Simulation summary

SbTiU [P4/nmm] by GGA-PBE => formation energy -0.17 eV per atom